Crystal & Symmetry & Case & Theory & Remark & Static εr & measured \\
\hline
NaRb2TlF6 & R-3 & -1.5% equibiaxial strain in (0001) & r2SCAN meta-GGA & - & 9 & - \\
LaOH & F-43m & - & r2SCAN meta-GGA & - & 17 & - \\
K2HgSe2 & I4/mmm & - & DFT (PBEsol) & - & 6 & - \\
FrScS2 & P6_3/mmc & in the FrScSe2 lattice & DFT (PBEsol) & - & 23 & - \\
Ti2Pt2GeSn & R3m & - & r2SCAN+D3(BJ)-ATM & - & 23 & - \\
Ac3LuO4Se2 & Cm & - & r2SCAN meta-GGA & - & 15 & - \\
Pb2CdS2Se & Cm & +3% equibiaxial strain in (001) & DFT (PBEsol) & doubtful & 63 & - \\
LaHfSbO6 & P312 & - & r2SCAN+D3(BJ)-ATM & - & 16 & - \\
Rb2LiInF6 & Fm-3m & - & r2SCAN meta-GGA & - & 7 & - \\
CsLi2TeCl & I4mm & - & DFT (PBEsol) & - & 10 & - \\
LiNbO3-type zinc metagermanate & R3c & applied [1-100]–[11-20] shear of +1.8% & r2SCAN meta-GGA & - & 18 & - \\
Cs2SrPb2Se4 & C2/m & -0.5% biaxial strain in the (001) plane & DFT (PBEsol) & doubtful & 12 & - \\
CsNaPH & P3m1 & at 1 GPa & r2SCAN meta-GGA & - & 9 & - \\
Ba2CdTeO6 & R-3 & +2.4% biaxial strain in the (0001) plane & DFT (PBEsol) & - & 20 & - \\
SrBiAsO6 & P312 & - & r2SCAN+D3(BJ) & - & 11 & - \\
BaPb2F6 & Immm & at 5 GPa & DFT (PBEsol) & - & 16 & - \\
KYO2 & P6_3/mmc & - & DFT-LDA & - & 13 & - \\
YInP2O8 & I-4m2 & - & DFT (PBEsol) & - & 9 & - \\
scandium oxyorthosilicate & Cmc2_1 & - & r2SCAN meta-GGA & - & 11 & - \\
CdMg2Te3 & Cc & - & DFT (PBEsol) & - & 9 & - \\
rubidium dibromoiodide & P6_3/mmc & - & r2SCAN meta-GGA & - & 5 & - \\
Sr2ZrSnO6 & C2/m & - & r2SCAN+D3(BJ)-ATM & - & 22 & - \\
La3CuSnSe7 & P6_3 & (0001) biaxial strain, ε∥ = +2.4%, ε⊥ = 0 & DFT (PBEsol) & - & 19 & - \\
AlGa3N4 & Pmm2 & - & r2SCAN meta-GGA & - & 9 & - \\
Ga3VO7 & R3m & +1% equibiaxial strain in (11-20) & DFT (PBEsol) & - & 11 & - \\
zirconia & C2/m & - & DFT (PBEsol) & - & 16 & ZrO2 (phase not stated): static permittivity 25 (gate dielectric) \\
AlInWO6 & P312 & +1% equibiaxial strain in (10-10) & r2SCAN meta-GGA & - & 31 & - \\
RbLiZnSe2 & I-4m2 & - & DFT (PBEsol) & - & 10 & - \\
Cs2HgClBr3 & Immm & - & DFT (PBEsol) & - & 12 & - \\
YCuOSe & P4/nmm & at 5 GPa & N12 & - & 17 & - \\
CsKS & P4_2/mmc & - & DFT (PBEsol) & - & 8 & - \\
MgAl2Se4 & I-42m & +3% equibiaxial strain in (001) & r2SCAN meta-GGA & - & 8 & - \\